Computed values

amorphous CaMgSi2O6, reaction Ca-O + NH3 → Ca-NH2 + H-O of one molecule with one Ca-O bond, at one 2.38 Å bond picked for a low transition state, with the attacked Ca bonded to 5 O, and the leaving O to 1 Si and 3 Ca at angles of 112°, 118° and 136° to the bond, in the product by r2SCAN+rVV10 (remark: a learned potential made the glass; other bonds change too) -> Bader charge on Ca at the site of attack 1.61 e, QTAIM charge of the leaving O atom -1.51 e, net Bader charge on the reacting molecule's N -1.48 e, atoms-in-molecules (AIM) net charge of the transferred hydrogen 0.67 e